Calculated properties

AlN(10-10) with one OH on each surface Al atom and one H on each surface N atom, surface O atom (bonded to H and Al, and to Mo of the adsorbate; donating an H bond to O; level with the adsorbate-free surface's top heavy atom; one of 2 alike) beside intact adsorbed MoO2Cl2, adsorbate coverage of 1.08 per nm² | r2SCAN on r2SCAN+rVV10 geometries (remark: the surface is metastable, as it has a lower form) | ground-state partial charge on O from Bader analysis -1.47 e | final-state partial charge on O from Bader analysis, including the charge of the core hole -0.89 e
(101) surface of α-cristobalite SiO2 with a single-silanol density of 4.9 nm⁻², N atom (in F4H3N2W; bonded to H, N and W; donating an H bond to O) of the adsorbed product of the step O-WF5* + N2H4 → O-WF4(NHNH2)* + HF (earlier: WF6 binds at O-H and loses F as HF), adsorbate coverage of 0.61 per nm² | r2SCAN ΔSCF on r2SCAN+rVV10 geometries (remark: its lab check passed, but had no case like this; the product may have lower forms) | N 1s binding energy (referenced to the vacuum level of the adsorbate-free surface, calibrated to one measured line) 405.59 eV
calcium-doped GaAs (F-43m) with a dopant concentration of 6.9×10²⁰ atoms/cm³ (3.12% of the gallium replaced), neutral dopants in a periodic supercell, undoped r2SCAN lattice parameters, without SOC | r²SCAN (remark: the same calculation in HSE06 missed its lab check; the mass is rough, as the band is strongly mixed) | hole optical mass 0.561 mₑ | unscreened Drude plasma energy 1.30 eV
amorphous In-Ga-Zn-O (In:Ga:Zn = 2:3:1), O atom (neighbours Zn at 2.01 Å (which has 3 O), In at 2.12 Å (5 O), In at 2.15 Å (6 O), In at 2.30 Å (6 O); 2.71 Å from the defect) at an O vacancy (charge 0; the missing O was bonded to 2 In, 1 Ga and 1 Zn; nearest metals Zn at 1.6 Å, Ga at 1.7 Å, In at 2.4 Å, In at 2.6 Å and In at 3.5 Å) | LAK on r2SCAN geometries (remark: such values missed their lab check; a learned potential made the glass) | ¹⁷O quadrupolar coupling constant C_Q 2.31 MHz | electric-field-gradient (EFG) asymmetry η 0.80
bare amorphous Al2O3, surface O atom (bonded to 2 Al, and to W of the adsorbate; 0.1 Å above the adsorbate-free surface's top heavy atom) beside reacted WF6 (split into F5W (on Al and O) and F (on Al)), coverage 0.90 per nm² | HSE06 ΔSCF on r2SCAN+rVV10 geometries (remark: its lab check passed, but had no case like this; one small patch, and a learned potential made the glass; other products may be lower) | O 1s binding energy (referenced to the vacuum level of the adsorbate-free surface, calibrated to one measured line) 537.73 eV | ΔBE(O 1s) vs. the substrate peak 0.90 eV
CH3CH2CH3 adsorbed on Si/Ti-terminated Ti5Si3(0001) | detailed balance with unit sticking on rev-vdW-DF2 (remark: this method missed its lab check on binding energies; the program warned about an electronic state) | log10(k_des/s⁻¹) at 200 °C 11.6 | log10(k_des/s⁻¹) at 300 °C 12.4 | log10(k_des/s⁻¹) at 400 °C 12.9
reaction Ti(CH3CH(CH3)O)4* → Ti(CH3CH(CH3)O)3(CH3C(CH3)O)* + H* on Si/Ti-terminated C54-TiSi2(131) (axes a < b < c) | rev-vdW-DF2 | length of the breaking C-H bond in the transition state 1.80 Å | ν_imag of the transition state (magnitude, slab frozen) 450 cm-1 | net Bader charge on the adsorbate in the activated complex -0.60 e | ΔE_ZPE‡ for the forward reaction -0.20 eV
SiH3(NMe2) adsorbed on hydroxylated monoclinic ZrO2(001), with 7.5 bridging OH per nm², molecular adsorption, coverage 0.93 nm⁻² | RPBE-D3//r2SCAN+rVV10 (remark: not checked against measurements; at best metastable, as a reacted form is lower in r2SCAN+rVV10) | adsorption energy, defined as E(adsorbate/surface) − E(surface) − E(free adsorbate) -0.55 eV